Calculated properties

r2SCAN predicts that LiTiCoSi (F-43m) has a shear modulus of 116 GPa and a tensile modulus of 280 GPa.

r2SCAN predicts that the (201) surface plane of sigma-Ta$_{11}$Pt$_{4}$ has a work function Φ of 4.06 eV.

r2SCAN gives Se1 Ti7 (#225) a B$_{0}$ of 114 GPa.

r2SCAN+rVV10 predicts that Hf1 N2 Zn1 (#156) has an electron DOS mass of 7.40 m_0, a valence-band DOS effective mass of 1.18 m_0, a closest approach in energy of the next band to the lowest conduction band in the vicinity of the CBM of 1.75 eV, a minimum directional electron effective mass of 0.76 m_0, a heaviest principal electron mass of 4.29 m_0 and an energy separation between the CBM and the opposite-spin conduction band edge of 0.00 eV.

r2SCAN gives the (213) surface plane of Co1 Nb1 Ru1 (#107) a γ$_{surf}$ of 2.65 J m⁻².

r2SCANh predicts that Bi3 In1 Nb12 O36 (#8) has an atomic volume of 12.6 Å³ per atom.

r2SCAN gives the (10$\bar{1}$0) surface plane of Sb1 Ti8 (#148) a work function Φ of 4.08 eV.

HSE06+D3 gives CH$_{5}$PO$_{3}$N$_{2}$ (#2) a ΔH$_{f}$ of -0.94 eV atom⁻¹.